Calculated properties

optB88-vdW run on IrB3 (space group P63/mmc), neutral V_B (6-fold site), in the iridium-rich limit, using a cell of 32 atoms (remark: doubtful: it includes the strain energy of another functional's geometry) finished: ΔEf = 0.35 eV
HSE06+D3(BJ) run on Hf3TiS2Se6 (space group C2/m), neutral Se-on-S antisite, 36-atom cell, from the pure elements (remark: doubtful: it includes the strain energy of another functional's geometry) finished: ΔEf = 0.41 eV
PBEsol run on Al7InP3As5 (space group Cm), neutral V_As (site 3 of 5), 48-atom supercell, referenced to the pure elements finished: ΔEf = 4.00 eV
PBEsol run on NbTa2N3 (space group P63/mmc), neutral V_Ta, 48-atom supercell, referenced to the pure elements finished: ΔEf = 3.05 eV